Simulation summary

simple cubic antimony by PW91 (remark: doubtful) -> density of states within about 0.2 eV of the Fermi energy 0.498 states/eV per atom